Computed values

At the GGA-PBEsol level, Mg3ZnSeS2Te (space group Pmm2) (29% unlike-species pairs, Pmm2 ordering) shows an energy relative to the Pmm2 order with 57% unlike pairs of -3.467 meV/atom.

According to LDA, Fe2Ni9As (space group P4/mmm) (at 5 GPa) has a magnetic moment of 0.8 μB/atom.

According to r2SCAN+rVV10, ZrVI6 (space group P-31m) has a largest spin moment on one atom of 2.518 μB.

At the GGA-PBEsol level, CsBe4P3 (space group P4/mmm) shows an electron effective mass of 0.35 m_e.